DFT results

Q: What does PBEsol+D3(BJ) give for AsCl2F (space group #8)?
A: The theoretical direct band gap is 3.588 eV.

Q: What does rev-vdW-DF2+SOC give for Fe2CoAlC (space group P4/mmm) (at 1.5 GPa)?
A: The magnetization M is 0.26 μ_B/atom.

Q: What does DFT (PBEsol) give for LaAlO (space group P4/nmm) (+2% biaxial strain in the (001) plane)?
A: The atomic volume is 22.5 A^3/atom.

Task: estimate the r2SCAN meta-GGA result for Ni2Sc (space group #227).
Answer: lattice parameter a 6.857 Å, D_calc 6.688 g/cm^3 and average distance from each atom to its closest neighbor 2.564 Å
In experiments on Ni2Sc (Fd-3m), a = 6.926 Å (C15 Cu2Mg type).